{"compound": "amorphous SiCN:H with a hydrogen content of 39 at.% (simulation cell Si36N22C28H54)", "system": "reaction Si-CH3 + HF → Si-F + CH4 of one molecule with one Si-CH3 bond, lowest of all such bonds tested", "method": "PBE0-D3(BJ) on r²SCAN+rVV10 geometries", "remark": "barely checked against measurements; the glass is a bond-switching model; probably about 0.2 eV too low, to judge by coupled cluster on molecules", "transition-state energy (relative to the free gas and the empty glass) [eV]": 1.18}
{"compound": "unmodified gold (111)", "system": "ordered monolayer of the thiol C11H24S (R-SH → RS* + ½ H2, R = undecyl), surface density 5.49 molecules per nm², 2 in each cell", "method": "optB88-vdW on rev-vdW-DF2 geometries", "remark": "not checked against measurements; noisy by about 0.05 eV; without the herringbone reconstruction", "work function of the uncoated surface [eV]": 5.49}
{"compound": "splitting of CH2C(CH2)N* into co-products CH2CN* and CH2* on the (111) face of copper", "method": "rev-vdW-DF2", "remark": "not checked against measurements", "reaction energy (each species adsorbed separately) [eV]": 0.85}
{"compound": "Ru(0001) (clean surface)", "system": "surface Ru atom (bonded to 9 Ru, and to Zn of the adsorbate; level with the adsorbate-free surface's top heavy atom; one of 3 alike) beside reacted ZnMe2 (split into CH3Zn (on Ru) and CH3 (on Ru)), surface coverage 0.99 nm⁻²", "method": "r²SCAN ΔSCF on r²SCAN+rVV10 geometries", "remark": "its lab check passed, but had no case like this; other products may be lower", "core-level Ru 3d5/2 binding energy (from the Fermi level, calibrated to one measured line) [eV]": 279.63, "core-level Ru 3d5/2 binding-energy shift (relative to the substrate's own line) [eV]": -0.37, "initial-state part of the Ru 3d5/2 shift (relative to the substrate's own line) [eV]": -0.30, "final-state (screening) part of the Ru 3d5/2 shift (relative to the substrate's own line) [eV]": -0.07}
{"compound": "amorphous indium gallium oxide with an atomic In:Ga ratio of 1:2", "system": "O atom (bonded to 3 Ga; 2.52 Å from the defect) at interstitial H (charge -1; as H on metal; nearest metals Ga at 1.5 Å, Ga at 2.1 Å, In at 2.8 Å, Ga at 2.8 Å and In at 2.9 Å)", "method": "HSE06 on r²SCAN geometries", "remark": "such values missed their lab check; a learned potential made the glass; usually not the lowest form at this charge", "quadrupole coupling C_Q of ¹⁷O [MHz]": 5.15}
{"compound": "splitting of Co(CO)(NO)* into co-products Co(NO)* and CO* on the (0001) face of cobalt", "method": "rev-vdW-DF2", "remark": "this method puts whole depositions too far uphill; a ligand is bound by another atom than usual", "reaction energy (each species adsorbed separately) [eV]": 0.23}
{"compound": "gas-phase reaction AlH(CH3)Cl → AlCl + CH4", "method": "ωB97M(2)//PBE0-D3(BJ)", "remark": "the same calculation in ωB97M-V missed its lab check on main-group barriers; the program warned about an electronic state", "activation enthalpy at 298 K (one step) [kJ/mol]": 345.9}
{"compound": "gaseous Ir(hfac)", "system": "name: (hexafluoroacetylacetonato)iridium", "method": "B2GP-PLYP-D3(BJ)//ωB97X-D3(BJ)", "remark": "not checked against measurements", "vertical ionization energy [eV]": 8.14, "adiabatic ionization energy [eV]": 8.08, "adiabatic electron affinity [eV]": 1.47, "anion vertical detachment energy [eV]": 1.89}
{"compound": "α-Al2O3", "space_group": "R-3c", "system": "C on O's site next to a vacancy of O, charge +1, spin 1/2, about C1 symmetry, nucleus: Al with 5 O at 1.84 to 2.06 Å and 1 C at 2.08 Å, 2.08 Å from the atom with the most spin", "method": "r²SCAN on HSE06 geometries", "remark": "the isotropic part lacks core polarization", "isotropic ²⁷Al hyperfine coupling a [MHz]": 72.8, "axial ²⁷Al hyperfine coupling b (A∥ = a + 2b) [MHz]": 7.92}
{"compound": "gaseous Ti(MeCp)F3", "system": "name: trifluoro(methylcyclopentadienyl)titanium", "method": "ωB97M-V//ωB97X-D3(BJ)", "change in the cation's energy on relaxing from the neutral's geometry [eV]": -0.48, "change in the anion's energy on relaxing from the neutral's geometry [eV]": -0.75}
{"compound": "wurtzite Zn0.67Mg0.33O with Al on 4.17% of the cation sites and compensating vacancies on 2.08% of the cation sites", "system": "stress-free, one quasi-random Zn29Mg16Al2O48 cell", "method": "DFT (LDA)", "remark": "not checked against measurements", "static permittivity perpendicular to c (at fixed strain)": 7.52, "static permittivity along c (at fixed strain)": 8.71}
{"compound": "amorphous In-Ga-Zn oxide (In:Ga:Zn = 1:2:1)", "system": "O atom (bonded to 2 In, 1 Ga and 1 Zn; to 1 In, 1 Ga and 1 Zn without the defect; 2.42 Å from the defect) at an O vacancy holding one H (charge +1; as H on metal; the missing O was bonded to 1 In, 2 Ga and 1 Zn; nearest metals Zn at 1.9 Å, In at 2.0 Å, Ga at 2.4 Å, Ga at 2.9 Å and Ga at 3.2 Å)", "method": "DFT-r2SCAN", "remark": "not checked against measurements; a learned potential made the glass; includes a lasting rearrangement of the glass; without the cell's charged background, about 0.2 eV higher per unit of positive charge; with the core hole its sign may differ", "initial-state O 1s binding-energy shift (relative to its element's mean in the defect-free film) [eV]": -0.34, "initial-state O 1s binding-energy shift (relative to the same atom without the defect) [eV]": 0.21}
{"compound": "silicon (100)-(2×1) with a single hydrogen on each dimer atom", "system": "etch step (*Ge)2(*SiH)SiF + HF(g) → (*Ge)(*SiH)SiF2 + *GeH (HF breaking the Si-Ge back bond; Ge in place of two of the site's Si neighbours), surface area of 1.18 nm² per cell", "method": "rev-vdW-DF2//r²SCAN+rVV10", "remark": "not checked against measurements", "adsorption energy before reaction (negative if bound) [eV]": -0.33, "reaction energy (from the separated reactants to the product) [eV]": -0.63}
{"compound": "the gas-phase oxidative addition Ru(CO)4 + H2O → RuH(OH)(CO)4", "method": "ωB97X-D3(BJ)", "Hirshfeld charge on the Ru in the first reactant [e]": 0.13, "O-H distance (reacting bond in the second reactant) [Å]": 0.96, "O-H Mayer bond order (reacting bond in the second reactant)": 1.00, "Hirshfeld charge on the O in the second reactant [e]": -0.33}
{"compound": "tungstenite (WS2)", "space_group": "P6_3/mmc, #194", "system": "Sb_S, atoms exchanged with reservoirs of the pure elements", "method": "r²SCAN+rVV10 with HSE06 band edges", "remark": "not converged with the cell's size; not checked against measurements", "formation energy with Fermi level in mid gap [eV]": 2.36, "most stable charge with Fermi level in mid gap [e]": -1}
{"compound": "atomic Cl adsorbed on Sc/Si-terminated ScSi(010) (axes c < a < b)", "method": "RPBE//rev-vdW-DF2", "remark": "the same calculation in rev-vdW-DF2 missed its lab check on binding energies; the program warned about an electronic state", "harmonic free energy of adsorption at 10 Pa (200 °C) [eV]": -3.49, "harmonic free energy of adsorption at 10 Pa (300 °C) [eV]": -3.28, "harmonic free energy of adsorption at 10 Pa (400 °C) [eV]": -3.08}
{"compound": "ZrO2:Y (Pca2₁, 6.25% cation-site substitution, 1.56% of O sites vacant for charge balance)", "system": "in-plane cell vectors of the polar phase's (111) plane scaled by 0% biaxial strain, own orientation of lowest energy, one special quasi-random Zr30Y2O63 cell", "method": "r²SCAN+rVV10", "remark": "not checked against measurements", "energy relative to the polar Pca21 film [meV per formula unit]": 0.0}
{"compound": "H interstitial in 1:4:1 (In:Ga:Zn) amorphous In-Ga-Zn oxide", "system": "N = 174 atoms, sample 3, E_F − E_CBM = 0, with respect to ½H2", "method": "DFT-HSE06", "remark": "a learned potential made the glass; not checked against measurements; includes a lasting rearrangement of the glass", "formation energy at the most stable site (charge -1, as a hydroxyl beside two trapped electrons) [eV]": -0.05}
{"compound": "(011) surface of non-polar orthorhombic (Pbcn) HfO2", "system": "with water at a chemical potential of -1.5 eV from a free molecule's energy at 0 K, lowest termination found", "method": "r²SCAN+rVV10", "remark": "not checked against measurements", "surface energy [J/m²]": 2.07, "water coverage [H2O per nm²]": 0}
{"compound": "substrate-free ZrO2 film with a thickness of 5 cation layers, cut parallel to the (111) plane of the polar Pca21 crystal", "system": "c is the polar axis, O adatoms bound as peroxide, 1 per 46 Å² on each surface", "method": "one-shot HSE06 on r²SCAN+rVV10 orbitals and geometries", "remark": "not checked against measurements; it may have no barrier to the lower form; only metastable", "change in ionisation energy from the bare film (from the bulk band edge, mean of both faces) [eV]": 0.02}
{"compound": "gas-phase reaction TeHBr → TeH + Br", "method": "a collision-limit estimate on ωB97M(2)//PBE0-D3(BJ)", "remark": "not checked against measurements; spin-orbit coupling is treated only roughly", "log10 of an upper bound on the high-pressure rate constant in s⁻¹ (200 °C)": -7.0, "log10 of an upper bound on the high-pressure rate constant in s⁻¹ (300 °C)": -3.2, "log10 of an upper bound on the high-pressure rate constant in s⁻¹ (400 °C)": -0.5}
{"compound": "fcc Ir(111)/hcp Ru(0001)/fcc Ir(111) junction with 4 atomic layers of Ru", "system": "ordered from bottom to top, strained by ≤ 0.4%, parallel close-packed rows, top and bottom leads aligned", "method": "DFT-r2SCAN", "remark": "this method missed its lab check; an idealized interface", "work of adhesion (between the Ru and the upper Ir) [J/m²]": 5.47}
{"compound": "bare AlN(10-10)", "system": "band of the Al-O stretch of O bonded to Al and Mo (mixed with the Mo-O stretch of O bonded to Al and Mo; motion of the slab's own bonds; one mode per cell) at the reacting site after the step MoO2Cl2 → MoO2Cl* + Cl*, in-plane cell area of 0.9 nm²", "method": "rev-vdW-DF2", "remark": "the product may have lower forms", "mean length of the stretching bonds [Å]": 1.772}
{"compound": "HfCp(NMe2)3 adsorbed on bare Rh(111)", "system": "molecular adsorbate, areal density 1.01 nm⁻²", "method": "vdW-DF2", "remark": "the same calculation in r2SCAN+rVV10 missed its lab check", "adsorption energy (negative if bound) [eV]": -1.41}
{"compound": "gas-phase reaction GaEt3(NHMe2) → GaEt3 + HNMe2", "method": "CCSD(T)//PBE0-D3(BJ)", "bond dissociation enthalpy at 298 K [kJ/mol]": 91.4}
{"compound": "Al2 Mg1", "space_group": "I4_1/amd, #141", "system": "after r2SCAN structural relaxation", "method": "PBEsol + Boltzmann transport with a constant mean free path", "remark": "the same calculation in r2SCAN missed its lab check", "ordinary weak-field Hall coefficient at 295 K (negative if electron-like) (field along a) [×10⁻¹⁰ m³/C]": 0.066, "ordinary weak-field Hall coefficient at 295 K (negative if electron-like) (field along c) [×10⁻¹⁰ m³/C]": -0.766, "ordinary weak-field Hall coefficient at 295 K (negative if electron-like) (averaged over directions) [×10⁻¹⁰ m³/C]": -0.212}
{"compound": "the aqueous equilibrium [Ru(NH3)5(H2O)]²⁺ ⇌ [Ru(NH3)5(OH)]⁺ + H⁺", "method": "r²SCAN-D4/SMD//B3LYP-D4 with 12 explicit outer waters", "remark": "the same calculation in ωB97M-V/SMD missed its lab check; the method's mean absolute error on like measurements is 2.6 log units", "pKa at 25 °C": 6.8}
{"compound": "bare, unpassivated (110) NiAl", "system": "O atom (bonded to C and Ti) of intact adsorbed Ti(OMe)4, surface coverage 1.08 nm⁻²", "method": "r²SCAN ΔSCF on r²SCAN+rVV10 geometries", "remark": "its lab check passed, but had no case like this", "core-level O 1s binding energy (from the Fermi level, calibrated to one measured line) [eV]": 531.27}
{"compound": "wurtzite ZnO", "space_group": "P6_3mc, #186", "system": "V_Zn-Al_Zn, charge +1, spin 1, about Cs symmetry, nucleus: O with 4 Zn at 1.95 to 1.98 Å, 3.03 Å from the atom with the most spin, mean of 2 alike", "method": "PBEsol on HSE06 geometries", "isotropic ¹⁷O hyperfine coupling a [MHz]": -0.39, "axial ¹⁷O hyperfine coupling b (A∥ = a + 2b) [MHz]": -3.09, "quadrupole coupling eQVzz/h of ¹⁷O [MHz]": -0.56, "net spin on the atom (in its Voronoi cell) [electrons]": 0.043}
{"compound": "amorphous mixed oxide of indium, gallium and zinc in the atomic proportions 1:1:2", "system": "O atom (bonded to 2 In, 1 Ga and 1 Zn at 1.92 to 2.38 Å), undefected host, quenched structure no. 3", "method": "DFT-r2SCAN", "remark": "such values missed their lab check; a learned potential made the glass", "quadrupole coupling C_Q of ¹⁷O [MHz]": 2.15, "field-gradient asymmetry η": 0.83}
{"compound": "amorphous mixed oxide of indium, gallium and zinc in the atomic proportions 2:1:2", "system": "Zn atom (bonded to 3 O; to 4 O without the defect; 1.51 Å from the defect) at an O vacancy (charge 0; the missing O was bonded to 1 In and 3 Zn; nearest metals Zn at 1.5 Å, Zn at 1.6 Å, In at 2.0 Å, Zn at 3.1 Å and Ga at 3.6 Å)", "method": "LAK on r²SCAN geometries", "remark": "such values missed their lab check; a learned potential made the glass", "quadrupole coupling C_Q of ⁶⁷Zn [MHz]": 17.0}
{"compound": "P2O5-SiO2 glass with an atomic ratio Si:P of 8:1 (model composition Si32P4O74)", "system": "one HCl molecule, bottleneck geometry for a single cell: centre to nearest atom of the empty glass 2.14 Å, ring composition 9 Si, 1 P and 10 O, shortest guest–glass separation H···O 2.06 Å", "method": "r²SCAN on r²SCAN+rVV10 geometries", "remark": "not checked against measurements; the glass is a bond-switching model; for the intact gas, which may also react with the glass; a lower path may be missing", "barrier to permeation (highest point of the easiest path through the glass, relative to the free gas) [eV]": 1.39, "barrier to diffusion (highest point of the easiest path through the glass, relative to the lowest site) [eV]": 1.61}